DFT results

1. LiCuSO4 [I-4]: B1WC theoretical band gap 3.56 eV
2. W5Nb4 [P-3m1, No. 164]: DFT (PBEsol) elastic constant C33 373.8 GPa, elastic constant C44 112.0 GPa, Poisson's ratio (Hill average) 0.327, longitudinal speed of sound in a polycrystal 5.174 km/s, transverse speed of sound in a polycrystal 2.623 km/s, elastic Debye temperature 344.6 K
3. Pb2CdSnTe4 [Cccm]: LAK density of states within about 0.4 eV of the Fermi level 0.066 states/eV per atom
4. Co2Pt [P-3m1], +2% biaxial strain in the (0001) plane, other dimensions held: DFT (PBEsol) mean distance to the nearest neighbour 2.500 Å, shortest distance from Co to its first shell of neighbours 2.416 Å, longest distance from Co to its first shell of neighbours 2.670 Å
5. NiSrO3 [P63mc, No. 186], (11-20) plane strained biaxially by -2.25%: r2SCAN meta-GGA theoretical band gap 1.59 eV
6. Pt12NbZrSb2 [I4/mmm, No. 139]: r2SCAN meta-GGA density 17.57 g/cm³, mean distance to the nearest neighbour 2.801 Å, lattice constant a 8.098 Å, lattice constant c 7.981 Å, mean distance from the Pt site to its 12 nearest neighbours 2.850 Å
7. CrInBF6 [P1, No. 1], ferromagnetic alignment: DFT (PBEsol) largest spin moment on one atom 3.573 μB
8. BaSr3O8 [Fmmm], -3% uniaxial strain along [001], other dimensions held: evGW0@PBEsol theoretical band gap 5.23 eV